Calculations on the first transition state for breaking the Si-Ge bond between SiH2(OH) and GeH3 (SiGe cluster model) by OH⁻ in the presence of N(CH3)4⁺ in water (3 further explicit waters, etchant at 1 mol/L, its parts already together, associative path; at this point: Si-O forms and H transfer) with ωB97M-V/SMD//B3LYP-D4 yield a Wiberg bond order (WBO) of the silicon–germanium bond to the leaving group of 0.93, an IAO charge on the central Si atom of 0.91 e, an intrinsic atomic orbital (IAO) charge of the departing germanium of 0.14 e and a Wiberg bond index (WBI) for the incipient Si–O bond of 0.28.

Calculations on the second transition state of HF2⁻-induced Si-Ge bond cleavage, with NH4⁺ present, in the SiGe cluster model Si(OH)3-GeH3 in aqueous solution (3 further explicit waters, etchant at 1 mol/L, its parts already together, associative path; at this point: Si-Ge breaks) with ωB97M-V/SMD//B3LYP-D4 yield a Wiberg bond order (WBO) of the silicon–germanium bond to the leaving group of 0.25, an IAO charge on the central Si atom of 1.91 e and an intrinsic atomic orbital (IAO) charge of the departing germanium of -0.35 e.

Calculations on the second transition structure for HO2⁻ oxidation of the Si-Ge bond in water, Si(GeH3)(OH)2-GeH3 cluster representing SiGe (2 further explicit waters, etchant at 1 mol/L, multistep oxidation; at this point: Ge-O forms, Si-Ge breaks, O-O breaks and H transfer) with ωB97M-V/SMD//B3LYP-D4 yield a Wiberg bond order (WBO) of the silicon–germanium bond to the leaving group of 0.57, an IAO charge on the central Si atom of 1.35 e and an intrinsic atomic orbital (IAO) charge of the departing germanium of 0.01 e.

With ωB97M-V/SMD//B3LYP-D4, we obtain for TS1 (aqueous Si–Ge cleavage by OH⁻, Si(GeH3)(OH)2-GeH3 cluster model of SiGe) (2 further explicit waters, etchant at 1 mol/L, associative path; at this point: Si-O forms) a Wiberg bond order (WBO) of the silicon–germanium bond to the leaving group of 0.91, an IAO charge on the central Si atom of 1.16 e, an intrinsic atomic orbital (IAO) charge of the departing germanium of 0.17 e and a Wiberg bond index (WBI) for the incipient Si–O bond of 0.14.